DFT results

Task: estimate the r2SCAN result for a nearest-neighbor B_C–O_C pair in 4H-CSi (P63mc) (in its lowest form at each charge) (remark: not checked against measurements).
Answer: relaxation volume (charge 0) 6.4 Å³, slope of the formation energy with tensile biaxial strain in the (001) plane (charge 0) -228 meV/%, slope of the formation energy with tensile strain under uniaxial stress along [100] (charge 0, minimum over orientations) -132 meV/% and slope of the formation energy with tensile strain under uniaxial stress along [100] (charge 0, maximum over orientations) -10 meV/%

Task: estimate the r2SCAN result for interstitial Ru in monoclinic HfO2 (P21/c) (in the lowest form on its migration path) (remark: not checked against measurements).
Answer: relaxation volume (charge +1, Fermi level at the valence band top) 9.7 Å³ and relaxation volume (charge +1, Fermi level at the conduction band bottom) 10.5 Å³